With LAK, we obtain for Hf1 O2 Zr1 in P321 a density of states within about 0.4 eV of the Fermi level of 0.037 states/eV per atom and an energy of mixing from ZrO and HfO in the P-62m structure of 4.110 meV/atom. Calculations on Al4 As3 P1 in C2/m with BEEF-vdW yield a density of states within about 0.4 eV of the Fermi level of 0.358 states/eV per atom. Calculations on rock-salt indium nitride in Fm-3m with PBEsol yield a density of states within about 0.4 eV of the Fermi level of 0.183 states/eV per atom, a shear modulus (Hill average) of 104.3 GPa, a Young's modulus (Hill average) of 261.8 GPa, an elastic constant C11 of 286.8 GPa, an elastic constant C12 of 124.4 GPa and an elastic constant C44 of 123.2 GPa. With r2SCAN+D3(BJ), we obtain for Cd1 Mg1 Sc8 Zr2 in I4/mmm ((110) biaxial strain, ε_∥ = +1.6%, ε_⊥ = 0) a density of states within about 0.4 eV of the Fermi level of 1.338 states/eV per atom, an energy relative to the unstrained cell of 5.885 meV/atom and a mean in-plane stress, positive in tension of 2.352 GPa. With PBEsol, we obtain for Ag3 In4 Zn1 Zr4 in Imm2 a density of states within about 0.4 eV of the Fermi level of 0.644 states/eV per atom, a shear modulus (Hill average) of 55.92 GPa, a Young's modulus (Hill average) of 143.3 GPa, a highest zone-centre vibration of the computed cell of 208.4 cm⁻¹, an energy of mixing from ZrAgIn and ZrZnIn in the P63/mmc structure of 6.538 meV/atom and a Poisson's ratio (Hill average) of 0.281. Calculations on Ag2 Pd1 Pt5 in Immm with r2SCAN yield a density of states within about 0.4 eV of the Fermi level of 0.869 states/eV per atom, a highest zone-centre vibration of the computed cell of 213.6 cm⁻¹ and an energy of mixing from Pd3Ag and Pt3Ag in the Cmmm structure of 5.435 meV/atom. Calculations on Hf1 N6 Ta2 Zr3 in P-6m2 with HISS yield a density of states within about 0.4 eV of the Fermi level of 0.276 states/eV per atom. With HISS, we obtain for Ge1 Mg4 Mn4 Si3 in I4mm (uniaxial strain ∥ [110]: +1.5%) (remark: not the ground state) a density of states within about 0.4 eV of the Fermi level of 0.236 states/eV per atom, a spin polarisation near the Fermi level of -16.45 % and a largest spin moment on one atom of 4.355 μB.